First-principles data

Q: What does HISS give for a Zn dopant on a B site in c-boron nitride (N↑ − N↓ equivalent to 1 μB at q = 0 and 0 μB at q = -1) (remark: such values missed their lab check)?
A: The E_rel (q = 0, from the q = -1 geometry) is 0.44 eV, the S (q = 0, from the q = -1 geometry) is 4.3, the effective harmonic phonon energy of the q = 0 potential energy curve in the 0/-1 configuration coordinate diagram is 87 meV, the E_rel (q = -1, from the q = 0 geometry) is 0.52 eV, the S (q = -1, from the q = 0 geometry) is 4.6 and the effective harmonic phonon energy of the q = -1 potential energy curve in the 0/-1 configuration coordinate diagram is 98 meV.

Task: estimate the r²SCAN result for Al-site As (AsAl) in α-alumina in No. 167 (spin magnetic moments of 1 and 0 μB in charge states -3 and -4, respectively, metastable in charge state -3) (remark: one charge is never the lowest (negative U); an unsure charge correction; such values missed their lab check).
Answer: E_rel (q = -3, from the q = -4 geometry) 1.54 eV, S (q = -3, from the q = -4 geometry) 51, effective harmonic phonon energy of the q = -3 potential energy curve in the -3/-4 configuration coordinate diagram 24 meV, E_rel (q = -4, from the q = -3 geometry) 1.84 eV, S (q = -4, from the q = -3 geometry) 46 and effective harmonic phonon energy of the q = -4 potential energy curve in the -3/-4 configuration coordinate diagram 34 meV

Q: What does HISS give for a complex of the N vacancy and Ga-site Be (VN–BeGa) in hexagonal gallium nitride (spin magnetic moments of 0 and 1 μB in charge states +2 and +1, respectively) (remark: one charge is never the lowest (negative U); such values missed their lab check)?
A: The E_rel (q = +2, from the q = +1 geometry) is 1.04 eV, the S (q = +2, from the q = +1 geometry) is 44, the effective harmonic phonon energy of the q = +2 potential energy curve in the +2/+1 configuration coordinate diagram is 21 meV, the E_rel (q = +1, from the q = +2 geometry) is 1.09 eV, the S (q = +1, from the q = +2 geometry) is 42 and the effective harmonic phonon energy of the q = +1 potential energy curve in the +2/+1 configuration coordinate diagram is 23 meV.

Task: estimate the HISS result for Ba on Hf's site next to a vacancy of O in monoclinic HfO2 in P21/c (on the O site with 3 Hf neighbours at a mean 2.08 Å, net spin 0 μB at charge +2 and 1 μB at charge +1) (remark: one charge is never the lowest (negative U); from an extrapolated curve; such values missed their lab check).
Answer: E_rel (q = +2, from the q = +1 geometry) 3.28 eV